Simulation summary

Crystal; System; Theory; Remark; Result
elementary step N2H4* → NH2NH* + H* on CO-covered Ir(111) with 7.8 preadsorbed CO per nm²; surface cell area 1.03 nm²; rev-vdW-DF2; "this method missed its lab check on clean surfaces' barriers; the layer rearranges into a higher form than its reference, and a lower one may exist"; "activation energy (Ea) relative to the adsorbed reactant state 0.87 eV; activation barrier for the back reaction starting from separately adsorbed products 0.90 eV; coverage-induced shift of the transition-state energy from its clean-surface value, both relative to the gas phase 0.41 eV"
reaction AlH(Cp)* → AlH* + (Cp)* on Al/Ru-terminated RuAl(110); -; RPBE//rev-vdW-DF2; an adsorbate's ring lies on the surface, and has nearly left its metal; activation energy (Ea) relative to the adsorbed reactant state 0.47 eV
polar orthorhombic HfO2 (space group 29) with cation-site Ca at 6.25% and compensating O vacancies on 3.12% of the O sublattice; (001) film, in-plane biaxial strain 0%, a single quasi-random Hf30Ca2O62 configuration, best (lowest) unconstrained path found for reversing P in 32 f.u.; HSE06 on r²SCAN+rVV10 geometries; "not checked against measurements; the path passes a structure below both polar states"; energy barrier for polarization reversal 31.7 meV per formula unit
aqueous reaction HF + H16GeO2Si9 (SMILES O[Si]1(O)[SiH]2[SiH2][SiH]3[SiH2][SiH]([SiH2]2)[SiH2][GeH]1[SiH2]3) → H17FGeO2Si9 (SMILES O[Si](O)(F)[SiH]1[SiH2][SiH]2[SiH2][GeH2][SiH2][SiH]([SiH2]2)[SiH2]1); 1 M in pure H2O, no dissociation, no explicit solvent waters; r²SCAN-D4/SMD//B3LYP-D4; "checked against only a few measurements; the continuum hydrates HF too weakly"; ΔG at 25 °C -97.2 kJ/mol
cation-codoped polar orthorhombic Hf0.5Zr0.5O2 containing Y (12.5% of cation sites) and Mo (6.25% of cation sites); no applied stress, Hf13Zr13Y4Mo2O64 quasirandom supercell (one configuration), homogeneous reversal via polar-spacer layer interchange; r2SCAN meta-GGA; "the same calculation in r2SCAN+rVV10 missed its lab check; real films switch at far lower fields"; "intrinsic coercive field from max. dE/dP along the path, forward switching 8.2 MV/cm; ideal coercive field from the steepest point of the switching energy profile, backward 5.3 MV/cm"
Rh substituting for one Si atom at a depth of 0.6 Å in Co/Si-terminated CoSi(100); -; r²SCAN+rVV10 on rescaled rev-vdW-DF2 geometries; "the same calculation in rev-vdW-DF2 missed its lab check on pure metals; the slab may have a lower magnetic state; the clean slab may be magnetic"; Rh-for-Si substitution energy vs. solid rhodium and silicon 1.86 eV
the reaction MoH2Cp2(g) + 2 SiH3N(CH3)2(g) → MoSi2(s) + 2 CpH(g) + 2 CH3NCH2(g) + 4 H2(g); -; ωB97M-V with measured sublimation enthalpies and rev-vdW-DF2's formation energy of the solid; this method missed its lab check; enthalpy change of the reaction at 298 K 0.75 eV
non-crystalline In–Ga–Zn oxide with [In]:[Ga]:[Zn] = 3:2:1; "O atom (bonded to 1 In and 2 Ga; 3.47 Å from the defect) at interstitial H (charge -1; as a hydroxyl; nearest metals Ga at 2.5 Å, In at 2.7 Å, In at 2.9 Å, In at 2.9 Å and In at 3.0 Å)"; r2SCAN meta-GGA; "not checked against measurements; a learned potential made the glass; it may ionize in a larger cell; metals trap two of the electrons, and in HSE06 such forms are almost never as stable as charge +1; includes a lasting rearrangement of the glass; without the cell's charged background, about 0.2 eV higher per unit of positive charge; with the core hole its sign may differ"; "O 1s BE shift (initial state only) vs. mean O BE of the defect-free film 0.12 eV; initial-state O 1s core-level binding energy shift relative to the same atom in the defect-free structure 0.03 eV"